DFT results

Calculations on GaMo4Te4Se4 in F-43m, #216 (-1.5% (001) biaxial strain) with PBEsol (remark: doubtful: the smearing may have much effect on the result) yield a net spin moment of 0.0 μ_B/atom.
Calculations on V3CrC2N2 in P-6m2, #187 with PBEsol yield a net spin moment of 0.1 μ_B/atom.
Calculations on Cd2GaFe3 in P4/mmm, #123 with PBEsol (remark: doubtful: the cells may differ in a second way, such as a distortion that only some of them made, so their differences needn't come from the stated change) yield a net spin moment of 1.1 μ_B/atom.
With HSE06, we obtain for Fe3N in P6322 (spins parallel) a net spin moment of 2.3 μ_B/atom. Experiment gives Fe3N (P6322) a saturation moment per atom of 1.51 μB (average per Fe atom).